DFT results

Task: estimate the RPBE + a wind-force scattering model result for the jump of one solute Ni atom into a neighboring Ta vacancy in Ta [Im-3m] (hop length 2.86 Å, hop vector (0.5, 0.5, 0.5) in units of the lattice vectors a, b, c) (remark: the same calculation in r2SCAN missed its lab check; its sign is often wrong in transition metals).
Answer: K (= Z*w·ρ, j ∥ jump direction, negative along the electron flow) 68 μΩ·cm

Q: What does transition-state theory with Eckart tunneling on PBE0-D3(BJ)//ωB97X-D3(BJ) give for NbCl5 + SiH(CH3)3 → NbHCl4 + SiCl(CH3)3 (gas-phase ligand exchange) (remark: not checked against measurements)?
A: The common logarithm of the high-pressure limiting rate coefficient in cm³ molecule⁻¹ s⁻¹ at 100 °C is -20.4, the common logarithm of the high-pressure limiting rate coefficient in cm³ molecule⁻¹ s⁻¹ at 200 °C is -19.2, the common logarithm of the high-pressure limiting rate coefficient in cm³ molecule⁻¹ s⁻¹ at 300 °C is -18.4 and the common logarithm of the high-pressure limiting rate coefficient in cm³ molecule⁻¹ s⁻¹ at 400 °C is -17.8.

Q: What does optB88-vdW//rev-vdW-DF2 give for Al(N(CH3)2)2(acac) adsorbed on Al/Rh-terminated RhAl(110) (acac: acetylacetonate) (remark: the same calculation in rev-vdW-DF2 missed its lab check on binding energies)?
A: The Gibbs adsorption energy within the harmonic approximation at 200 °C and 10 Pa is -0.53 eV, the Gibbs adsorption energy within the harmonic approximation at 300 °C and 10 Pa is -0.15 eV and the Gibbs adsorption energy within the harmonic approximation at 400 °C and 10 Pa is 0.22 eV.

Q: What does ωB97M-V//ωB97X-D3(BJ) give for gaseous Fe(PF3) (name: (trifluorophosphine)iron) (remark: a ground state's spin is unsure)?
A: The contribution of iron 4s atomic orbitals to the molecular orbital that loses an electron on vertical ionization is 74 %, the contribution of phosphorus 3s atomic orbitals to the molecular orbital that loses an electron on vertical ionization is 11 %, the hole-orbital weight outside the occupied free-atom shells (vertical ionization) is 10 % and the r.m.s. radius of the orbital that loses an electron on vertical ionisation is 1.8 Å.

Task: estimate the DFT-r2SCAN result for the Mn-N pair (Mn on Cu's site and interstitial N) in Cu [Fm-3m] (108-site supercell, pair separation 4.05 Å, 1 common host neighbor, N coordinated by 6 Cu).
Answer: change in relaxation volume upon pair formation -0.1 Å^3, maximum displacement d_max of the host atoms 0.14 Å, QTAIM atomic charge q(Mn) 0.72 e, shortest manganese-copper distance 2.51 Å, distance of the manganese atom from its nominal lattice position 0.03 Å and QTAIM atomic charge q(N) -1.21 e

Q: What does PW6B95-D3(BJ)//ωB97X-D3(BJ) give for the oxidative addition of NH3 to Rh(acac)(CO) to form RhH(acac)(NH2)(CO) in the gas phase (acac: acetylacetonate) (remark: the same calculation in ωB97M-V missed its lab check on transition metals' reaction enthalpies; a species has a lower, rearranged form)?
A: The heat of reaction ΔH at 298 K is -22.0 kJ/mol.

Q: What does rev-vdW-DF2 give for the reaction TiCpCl2* → TiCl2* + (Cp)* on N/Ti-terminated TiN(100) (remark: DFT didn't follow the whole path)?
A: The TS Ti···C distance (bond cleavage) is 3.11 Å, the imaginary frequency of the transition state (magnitude, rigid slab) is 108 cm-1, the net adsorbate charge at the transition state from Bader analysis is -0.62 e and the zero-point energy correction to the forward activation energy is -0.08 eV.

Q: What does rev-vdW-DF2//r²SCAN+rVV10 give for the reaction SiH4 → SiH3* + H* on adsorbate-free Si0.5Ge0.5(100) with p(2×2) dimer buckling (surface cell area 1.22 nm²) (remark: not checked against measurements; one random arrangement of the alloy)?
A: The energy of the adsorbed products relative to the separated reactants is -1.55 eV.

Q: What does ωB97M-V//ωB97X-D3(BJ) give for the gas-phase dissociation SeH(NMe2) → Se(NMe2) + H (remark: not checked against measurements)?
A: The BDE(0 K) is 2.72 eV.

Q: What does HSE06 on r²SCAN+rVV10 geometries give for polar orthorhombic (Pca21) Hf0.5Zr0.5O2 with Ce on 6.25% of the cation sites ((001) epitaxial film, biaxial strain of +2%, alloy modelled by one Hf15Zr15Ce2O64 SQS, spatially uniform switching where the spacer layers turn polar and the polar layers turn into spacers)?
A: The calculated E_gap (at the transition state) is 3.93 eV.

Q: What does HSE06 on r²SCAN geometries give for heavily doped InGaZnO4 (R3m) in which 1.4×10²¹ selenium atoms per cm³ replace 2.78% of the oxygen atoms (crystal with Ga and Zn in separate layers, periodic array of neutral dopants, site beside 1 Ga and 3 Zn, at the undoped r2SCAN lattice, site symmetry m, no spin-orbit coupling) (remark: not checked against measurements; another form is close in energy, and other methods may prefer it; the valence band edge is ill-defined)?
A: The calculated mean energy of the in-gap impurity band above the valence band maximum is 0.64 eV, the calculated low-energy edge of the impurity band in the forbidden gap, measured from the VB top is 0.53 eV, the calculated in-gap impurity band top (VBM = 0) is 0.81 eV, the fractional occupancy f of the in-gap impurity band is 100 %, the Se-projected weight of the in-gap impurity band is 37 % and the fraction of the in-gap impurity band localized on the nearest neighbors of Se is 16 %.

Q: What does r²SCAN-D4//ωB97X-D3(BJ) give for gaseous B(SH)3 (name: tris(sulfanyl)borane) (remark: not checked against measurements)?
A: The vertical ionization energy is 9.45 eV and the adiabatic IP is 9.37 eV.

Task: estimate the binary-encounter-Bethe (BEB) theory on Hartree-Fock orbitals with an ωB97M-V threshold result for gaseous TaCl5 (name: tantalum pentachloride) (remark: not checked against measurements; Hartree-Fock's electronic state may differ from DFT's).
Answer: electron-impact ionisation rate coefficient for Maxwellian electrons at kT = 2 eV 2.3e-16 m³/s, electron-impact ionisation rate coefficient for Maxwellian electrons at kT = 3 eV 2.5e-15 m³/s, electron-impact ionisation rate coefficient for Maxwellian electrons at kT = 5 eV 2e-14 m³/s and electron-impact ionisation rate coefficient for Maxwellian electrons at kT = 10 eV 1.2e-13 m³/s

Q: What does r²SCAN+rVV10 give for ZrO2, tetragonal, S.G. P42/nmc, 9.38% of cation sites occupied by Ge (stress-free, Zr29Ge3O64 SQS supercell, one configuration) (remark: the cell is held, and may deform if free)?
A: The average Born effective charge of Ge is 3.95 e, the average Born effective charge of Zr is 5.41 e and the average Born effective charge of O is -2.64 e.

Task: estimate the HSE06 on r²SCAN+rVV10 geometries result for Mg-substituted wurtzite ZnO (33.3% cation-site substitution) ((0001) thin film, 0% epitaxial strain, one Zn32Mg16O48 SQS supercell, lowest unconstrained path found for ferroelectric switching of 48 f.u.).
Answer: calculated E_gap (at the transition state) 3.33 eV

Q: What does r²SCAN-D4//ωB97X-D3(BJ) give for the gas-phase dissociative electron attachment e⁻ + Ge(CH2SiMe3)Cl3 → Ge(CH2SiMe3)Cl2⁻ + Cl (remark: not checked against measurements)?
A: The thermodynamic threshold energy at 0 K is 1.12 eV.